Computed values

According to DFT-LDA, neutral hydrogen in an interstitial position (H$_\text{i}$) in ordered W$_{0.5}$Mo$_{0.5}$Te$_{2}$ (P-6m2) (24-atom cell, from the pure elements) (remark: doubtful: it includes the strain energy of another functional's geometry) has a defect formation energy of 0.16 eV.
According to r2SCAN meta-GGA, neutral antisite silicon on the tin sublattice (Si$_\text{Sn}$) in ordered MgSn$_{0.5}$Si$_{0.5}$N$_{2}$ (I-4) (32-atom cell, from the pure elements) (remark: doubtful: it includes the strain energy of another functional's geometry) has a defect formation energy of -2.59 eV.
At the GGA-PBE level, neutral lithium at an interstitial site in HfNbO4 (P-4m2) (24-atom cell, from the pure elements) shows a defect formation energy of 1.10 eV.
According to SevenNet-l3i5 (machine-learned potential), neutral antisite yttrium on the scandium sublattice (Y$_\text{Sc}$) (site 1 of 3) in YSc$_{2}$N$_{3}$ (P2/m) (24-atom cell, from the pure elements) has a defect formation energy of 0.44 eV.
At the GGA-PBE level, a neutral aluminum-site vacancy (V$_\text{Al}$) (site 2 of 4) in InAl$_{2}$N$_{3}$ (Cm) (36-atom cell, from the pure elements) shows a defect formation energy of 8.77 eV.
At the rVV10 level, a neutral germanium-site vacancy (V$_\text{Ge}$) (next to 1 Se and 2 Te) in ordered GeS$_{0.25}$Se$_{0.25}$Te$_{0.5}$ (Pm) (32-atom cell, from the pure elements) shows a defect formation energy of 1.06 eV.
At the revTPSS level, a neutral oxygen-site vacancy (V$_\text{O}$) (site 2 of 2) in ordered Ba$_{0.5}$Sr$_{0.5}$NbO$_{3}$ (Cmmm) (30-atom cell, from the pure elements) (remark: doubtful: it includes the strain energy of another functional's geometry) shows a defect formation energy of 6.05 eV.
According to GGA-PBEsol, a neutral silver-site vacancy (V$_\text{Ag}$) in KRbAgAlF$_{6}$ (F-43m) (40-atom cell, from the pure elements) has a defect formation energy of 0.41 eV.
At the optB88-vdW level, a neutral Si vacancy in SnSiC2 (P3m1) (36-atom cell, from the pure elements) (remark: doubtful: it includes the strain energy of another functional's geometry) shows a defect formation energy of 6.91 eV.
At the GGA-PBE level, a neutral silicon-site vacancy (V$_\text{Si}$) (site 4 of 5) in ordered Si$_{0.5}$Ge$_{0.5}$ (Imm2) (50-atom cell, Ge-rich) shows a defect formation energy of 3.11 eV.
At the r2SCAN meta-GGA level, neutral hydrogen in an interstitial position (H$_\text{i}$) in Mn$_{5}$O$_{8}$ (C2/m) (26-atom cell, Mn-rich) (remark: doubtful: it includes the strain energy of another functional's geometry) shows a defect formation energy of -0.26 eV.
At the PET-OMAD-S (machine-learned potential) level, a neutral cadmium-site vacancy (V$_\text{Cd}$) in Rh$_{2}$CdSn (Fm-3m) (32-atom cell, from the pure elements) shows a defect formation energy of 0.89 eV.
According to optB88-vdW, neutral antisite tantalum on the molybdenum sublattice (Ta$_\text{Mo}$) in TaMoS$_{4}$ (P-6m2) (24-atom cell, from the pure elements) (remark: doubtful: it includes the strain energy of another functional's geometry) has a defect formation energy of -0.49 eV.
According to PET-MAD-S 1.6 (machine-learned potential), neutral antisite tantalum on the hafnium sublattice (Ta$_\text{Hf}$) in ordered Zr$_{0.5}$Hf$_{0.5}$TaN (P4mm) (24-atom cell, from the pure elements) has a defect formation energy of 0.17 eV.
At the GGA-PBEsol level, the neutral aluminum self-interstitial (Al$_\text{i}$) in tetragonal gamma-lithium aluminum oxide (32-atom cell, from the pure elements) shows a defect formation energy of 5.27 eV.
At the GGA-PBE level, a neutral Ge interstitial in GeSi11 (P3m1) (36-atom cell, Si-rich) shows a defect formation energy of 2.82 eV.
At the r2SCAN meta-GGA level, a neutral silicon-site vacancy (V$_\text{Si}$) in ordered TiPtGe$_{0.5}$Si$_{0.5}$ (R3m) (24-atom cell, from the pure elements) shows a defect formation energy of 4.19 eV.
At the optB88-vdW level, a neutral Se-on-Te antisite (site 2 of 7) in W4SeTe7 (Pm) (24-atom cell, from the pure elements) (remark: doubtful: it includes the strain energy of another functional's geometry) shows a defect formation energy of -0.78 eV.
According to SevenNet-0 (machine-learned potential), a neutral magnesium-site vacancy (V$_\text{Mg}$) (4-fold site) in MgSnO$_{2}$ (P2$_{1}$/m) (32-atom cell, from the pure elements) (remark: doubtful: it includes the strain energy of another functional's geometry) has a defect formation energy of 3.91 eV.
At the PET-OMat-S (machine-learned potential) level, a neutral calcium-site vacancy (V$_\text{Ca}$) in ordered Sr$_{0.5}$Ca$_{0.5}$ (P4/mmm) (32-atom cell, Sr-rich) shows a defect formation energy of 0.82 eV.
According to GGA-PBE, a neutral N vacancy (site 6 of 6) in In2GaAl3N6 (P3m1) (36-atom cell, from the pure elements) has a defect formation energy of 1.13 eV.
At the MACE-MPA-0 (machine-learned potential) level, a neutral Ti vacancy (site 1 of 2) in HfTi4N5 (R-3m) (40-atom cell, from the pure elements) shows a defect formation energy of 3.52 eV.
At the DFT-LDA level, a neutral tin-site vacancy (V$_\text{Sn}$) (site 1 of 2) in ordered Sn$_{0.75}$Ge$_{0.25}$Se$_{2}$ (C2/m) (24-atom cell, from the pure elements) (remark: doubtful: it includes the strain energy of another functional's geometry) shows a defect formation energy of 3.13 eV.
According to GGA-PBE, a neutral tungsten-site vacancy (V$_\text{W}$) in a sheet of tungsten disulphide (under +1.2% of biaxial strain in its plane, 36-atom cell, W-rich) has a defect formation energy of 6.58 eV.